DFT results

Ti2NbCo3 (Imma); r²SCAN; states at the Fermi level 0.55 per eV per atom